{"compound": "interstitial H near the interface of SiO2 on Si(001) (model 2)", "system": "1.2 Å into the Si from interface 1, bonded to 2 Si at charge +1, bonded to 1 O at charge -1", "method": "TASK", "remark": "one site in one model; the H stays a proton, with its electrons on the stack's own atoms; the same calculation in HSE06 missed its lab check", "Fermi energy relative to the Si VBM at which charge states 0 and -1 are equally stable [eV]": 0.70}
{"compound": "V_Si near the Al2O3/Si(001) interface", "system": "4.6 Å inside the Si from Si/Al2O3 interface 1 (top (001) face of Si), site with 4 bonds to Si", "method": "HISS", "remark": "one site in one model; a metastable level in HSE06; the defect moves or rebonds away from this site; a nearby site is lower; a lower state of another sort isn't counted; includes a wider rearrangement of the stack; not converged with the cell's size; the same calculation in HSE06 missed its lab check", "Fermi energy relative to the Si VBM at which charge states -1 and -2 are equally stable [eV]": 0.67}
{"compound": "N-vacancy defect near the interface between Si3N4 and Si(111)", "system": "d = 4.5 Å from interface 1 into a-Si3N4, local coordination 3 × Si", "method": "HSE06 hybrid DFT", "remark": "one site in one model; this method missed its lab check", "Fermi energy relative to the Si VBM at which charge states +1 and -1 are equally stable [eV]": 0.03, "Ec − E(+1/-1), Si [eV]": 1.10, "defect level (+1/-1) above EV of a-Si3N4 [eV]": 1.50, "E_CBM(a-Si3N4) − ε(+1/-1) [eV]": 2.95}
{"compound": "H-decorated V_O near the interface of Hf0.5Zr0.5O2/SiO2/Si(001)", "system": "0.1 Å into amorphous Hf0.5Zr0.5O2 from interface 2, the first SiO2/Hf0.5Zr0.5O2 interface", "method": "HISS", "remark": "one site in one model; one charge is only metastable; the passivant doesn't stay bonded at the defect; includes a wider rearrangement of the stack; its depth differs with its charge; the same calculation in HSE06 missed its lab check", "Fermi energy relative to the Si VBM at which charge states +1 and 0 are equally stable [eV]": 2.12, "Fermi energy relative to the Si VBM at which charge states +1 and -1 are equally stable [eV]": 1.76}
{"compound": "near-interface Au–H complex (Au on the Si site) in Si4O5N2/Si(001)", "system": "distance from interface 1 into the Si: 3.4 Å", "method": "TASK", "remark": "one site in one model; one charge is only metastable; not checked against measurements", "Fermi energy relative to the Si VBM at which charge states +1 and 0 are equally stable [eV]": -0.22, "Fermi energy relative to the Si VBM at which charge states -1 and -2 are equally stable [eV]": 1.09}
{"compound": "O vacancy near the interface in HfO2/SiO2/Si(001)", "system": "0.9 Å into amorphous HfO2 from interface 3 (the second SiO2/HfO2 interface), site bonded to 2 Hf + 1 Si", "method": "TASK", "remark": "one site in one model; one charge is only metastable; the same calculation in HSE06 missed its lab check", "Fermi energy relative to the Si VBM at which charge states +1 and 0 are equally stable [eV]": -0.43}
{"compound": "N-vacancy defect near the interface between Si2N2O and Si(001)", "system": "d = 3.3 Å from interface 1 into a-Si2N2O, local coordination 3 × Si", "method": "r2SCAN meta-GGA", "remark": "one site in one model; one charge is only metastable; the same calculation in HSE06 missed its lab check", "Fermi energy relative to the Si VBM at which charge states 0 and -1 are equally stable [eV]": 0.82}
{"compound": "interstitial O near the Si(001)/HfO2 interface", "system": "0.9 Å into the amorphous HfO2 from interface 2, the lower (001) face of Si against HfO2, bonded to 1 Hf + 1 Si at charge 0, bonded to 1 Hf + 1 Si at charge -2", "method": "TASK", "remark": "one site in one model; one charge is only metastable; its rebonding leaves an atom further out short of a bond; the defect moves or rebonds away from this site; the same calculation in HSE06 missed its lab check", "Fermi energy relative to the Si VBM at which charge states 0 and -1 are equally stable [eV]": 3.19}
{"compound": "interstitial H near the interface of ZrO2/SiO2 on Si(001)", "system": "1.0 Å into the amorphous ZrO2 from interface 3, the second interface of SiO2 with ZrO2, bonded to 1 O at charge +1, bonded to 2 Zr at charge -1", "method": "TASK", "remark": "one site in one model; one charge is only metastable; the H stays a proton, with its electrons on the stack's own atoms; the same calculation in HSE06 missed its lab check", "Fermi energy relative to the Si VBM at which charge states +1 and 0 are equally stable [eV]": 1.71}